A Zn atom (bonded to 5 O; to 4 O without the defect; 3.47 Å from the defect) at an O vacancy holding one H (charge +1; as H on metal; the missing O was bonded to 1 In and 2 Ga; nearest metals Ga at 1.8 Å, Ga at 2.0 Å, In at 2.5 Å, In at 3.2 Å and Zn at 3.2 Å) in amorphous InGaZnO4 (cooled at 270 K/ps) was studied in LAK on r2SCAN geometries (remark: such values missed their lab check; a learned potential made the glass; includes a lasting rearrangement of the glass), where its quadrupole coupling C_Q of ⁶⁷Zn equals -17.6 MHz.